Crystal & Space group & Case & Method & Density of states N(E) averaged over approximately E$_{F}$ ± 0.2 eV [states/eV per atom] \\
\hline
monoclinic CsRb$_{3}$Cu$_{2}$Sn$_{2}$ & Pm & ε$_{biax}$ = +0.5% in the (010) plane & HSE06 & 0.491 \\